We ran rev-vdW-DF2 on Ge2SeTe (Pmc21) (uniaxially strained by -3.6% along [100], zero transverse strain) and found that its σ (uniaxial, tension positive) is -3.269 GPa.